* Si (silicon), vacancy–oxygen complex (V_Si–O_i), charge -1, spin 1/2, about C2v symmetry, nucleus: Si with 4 Si at 2.36 to 2.37 Å, 6.08 Å from the atom with the most spin, mean of 2 alike: HSE06 hybrid DFT (remark: the isotropic part lacks core polarization) A_iso(²⁹Si) -12.0 MHz, anisotropic part b of the silicon-29 hyperfine interaction (where A∥ = a + 2b) -1.70 MHz
* 4H-silicon carbide (space group P6_3mc), fluorine–phosphorus complex (F_C–P_C), 4H polytype, charge +2, on the C site with 4 Si at 1.89 Å, atom: Si with 2 C at 1.85 to 1.86 Å, 1 P at 2.22 Å and 1 Si at 2.58 Å, 2.2 Å from the defect: r2SCAN ΔSCF (remark: such values missed their lab check; the frozen core may make Si's shifts 10 to 20% too large) ΔE_B(Si 2p) relative to the same site in the perfect lattice 0.34 eV, Si 2p core-level shift with respect to the site-averaged pristine bulk value 0.36 eV, Si 2p initial-state CLS vs. the equivalent site in defect-free bulk 0.75 eV, ΔE_B(Si 2p) due to final-state effects (vs. the same site in the pristine host) -0.41 eV
* the reaction CHC* → C2* + H* on Mo(110): rev-vdW-DF2 C–H distance in the transition state, breaking bond 1.39 Å, magnitude of the TS imaginary frequency with the slab atoms held fixed 918 cm-1, net Bader charge of the adsorbate at the transition state -1.45 e, ZPE correction to the forward barrier -0.15 eV
* InGaZnO4 (IGZO) (space group P2/m), aluminum–vacancy complex (Al_Zn–V_O), with an ordered cation distribution, O site with local environment 3 In + 1 Zn, mean neighbour distance 2.12 Å, net spin moment 1 μB when the charge is +2 and 0 μB when it is +1, in a metastable geometry when it is +1: r2SCAN meta-GGA (remark: one charge is never the lowest (negative U); the pair isn't bound at some charges; this method missed its lab check) trap level E_t − E_v (+2/+1) 1.50 eV, trap depth E_c − E_t (+2/+1) 0.29 eV
* polar orthorhombic (Pca21) Hf0.5Zr0.5O2 with Al on 6.25% of the cation sites and compensating vacancies on 1.56% of the O sites, (001)-oriented film at -1% biaxial strain, single Hf15Zr15Al2O63 special quasirandom structure: DFT (PBEsol) (remark: not checked against measurements) average clamped static dielectric constant 25.5, low-frequency dielectric constant along the growth direction at constant strain 29.6, average ion-clamped dielectric constant ε_∞ 5.22, static dielectric constant for E ∥ a (long axis), clamped cell 21.2, static dielectric constant along b at fixed strain 25.6, low-frequency dielectric constant along [001], the polar axis, at constant strain 29.6
* the gas-phase reaction HfCl4 + H2S → HfCl3(SH) + HCl: PBE0-D3(BJ) (remark: not checked against measurements; the saddle lies below the separated products; the barrier from the reactants' complex may be much higher) one-step enthalpic barrier at 298 K, measured from the isolated reactants 51.8 kJ/mol, entropy change from separated reactants to the transition state of one step (298 K, 1 bar) -133 J/(mol K)
* first intermediate in the aqueous cleavage of the In-O bond of [In(OH)3-OSi(OH)3]⁻ (a cluster model of a silicate of In) by F⁻, 3 further explicit waters, etchant at 1 mol/L, a path on which the metal first binds the new group; at this point: with the bond whole and a new group other than water on the metal: B3LYP-D4/C-PCM (remark: continuum solvation is poor at so high a charge) d(In–O) for the bond to the leaving group 2.139 Å, d(In–F) of the new bond 2.154 Å, angle subtended at the central atom by the added group and the leaving group 92 °
* the aqueous equilibrium [Ru(H2O)6]²⁺ + CH2N5⁻ ⇌ [Ru(CH2N5)(H2O)5]⁺ + H2O, ligand, in any protonation state: 5-aminotetrazolate: ωB97M-V/SMD//B3LYP-D4 with 12 explicit outer waters plus a DLPNO-CCSD(T) correction found without them (remark: the same calculation in ωB97M-V/SMD missed its lab check; the method's mean absolute error on like measurements is 2.3 log units; a structure keeps a stray imaginary mode) decadic logarithm of the complexation constant at 25 °C 10.4
* θ-TaN (space group P-6m2), (10-11) top surface, current along [-12-10], single crystal with fully diffuse surfaces: r2SCAN + a Boltzmann size-effect model (remark: not checked against measurements; its bulk resistivity comes from a calculation that missed its lab check) resistivity of a 5 nm wide square wire at 295 K 378 micro-ohm cm, resistivity of a 10 nm wide square wire at 295 K 211 micro-ohm cm, resistivity of a 20 nm wide square wire at 295 K 124 micro-ohm cm
* reaction Ru(hfac)* → Ru* + hfac* on Ru(0001), hfac: hexafluoroacetylacetonate: r2SCAN+rVV10//rev-vdW-DF2 (remark: the same calculation in rev-vdW-DF2 missed its lab check; an earlier saddle may be higher) activation energy from the adsorbed reactant 0.31 eV
* α-cristobalite SiO2 (101) with silanol number α_OH = 4.9 nm⁻² (single silanols), C atom (in C16H41HfN4; bonded to 3 H and C; 2.5 Å above the adsorbate-free surface's top heavy atom) of reacted Hf(NEt2)4 (turned into C16H41HfN4 (with H from the slab, on O)), surface concentration Γ = 0.61 nm⁻²: HSE06 ΔSCF on r2SCAN+rVV10 geometries (remark: its lab check passed, but had no case like this; other products may be lower) carbon 1s ionisation energy referred to the adsorbate-free surface's vacuum level after calibration against a single measured line 290.64 eV
* non-crystalline In–Ga–Zn oxide with [In]:[Ga]:[Zn] = 1:2:1, In atom (bonded to 5 O; 3.91 Å from the defect) at an O vacancy holding one H (charge -1; as H on metal; the missing O was bonded to 1 In and 2 Ga; nearest metals In at 1.6 Å, Ga at 1.7 Å, Ga at 2.0 Å, Zn at 3.4 Å and In at 3.8 Å): r2SCAN meta-GGA (remark: such values missed their lab check, which had only other elements; a learned potential made the glass; metals trap two of the electrons, and in HSE06 such forms are almost never as stable as charge +1) nuclear quadrupole interaction constant C_Q(¹¹⁵In) -281 MHz, EFG tensor asymmetry 0.41
* gaseous NbCl5(OH2)⁻, doublet, anion of: aquapentachloroniobium: ωB97X-D3(BJ) max. bond angle Cl-Nb-O 170 °
* otherwise H-covered Si(001)-2×1, with one Sb atom as the first atom's partner in its dimer, reaction Cl* + H* → HCl(g) (recombinative desorption) at neighbouring atoms of two dimers in one row (Si-Cl and Si-H), no H on Sb, 2.36 nm² cell: HSE06-D3(BJ)//r2SCAN+rVV10 (remark: not checked against measurements) overall reaction energy, products separated 3.18 eV
* bare Ru(0001) versus 4H-SiC(0001), with one OH on each top Si atom, initial uptake of tricarbonyl(trimethylenemethane)ruthenium after the inhibitor aniline (100 Pa; a layer with a one-molecule gap in each cell wherever it stays), at 10 Pa precursor: transition-state theory on r2SCAN+rVV10 (no better than guessing on published processes) (remark: this method missed its lab check on sticking probabilities; first steps on ideal surfaces, not a film's selectivity; this approach missed its lab check on selectivity; uptake on Ru(0001) may be too high; uptake on hydroxylated SiC may be too high) log₁₀ of the uptake selectivity ratio, Ru(0001) over hydroxylated SiC, at 150 °C 21.2, log₁₀ of the uptake selectivity ratio, Ru(0001) over hydroxylated SiC, at 250 °C 17.8, log₁₀ of the uptake selectivity ratio, Ru(0001) over hydroxylated SiC, at 350 °C 15.6
* 1T-ZrS2 monolayer, free-standing, with one top-side S point vacancy and one Fe atom: r2SCAN+rVV10 (remark: not checked against measurements) top-to-bottom penetration barrier (E_b) from the as-landed adsorbed state 1.35 eV, penetration barrier from below, relative to the landing site 2.01 eV